First-principles data

When Ba-substituted perovskite SrTiO$_3$ (1 Ba on Sr sites per 4 formula units) (film orientation: (110), biaxial strain: 0%, SG: Pm, axes: pseudocubic, a ≤ b) is calculated with LDA (remark: not checked against measurements; for one orientation of the dopants; the cell is polar, so this may be a frozen ferroelectric's response; its symmetry isn't settled; omits the quantum motion that keeps real SrTiO3 non-polar; includes local shifts around the defects), the P$_{ionic}$ from formal oxidation states is 9.6 μC/cm2.